hybrid DFT (HSE06) run on c-BAs, aluminum at an interstitial site finished: distance from the Al atom to its nearest neighbour, B (charge +2) = 2.12 Å, distance from the Al atom to its nearest neighbour, B (charge 0) = 2.09 Å